{"compound": "Ga3AlP2Sb2", "space_group": "Cmm2", "system": "on the lattice of Ga3AlP2As2", "method": "DFT (r2SCAN)", "theoretical Eg [eV]": 0.7}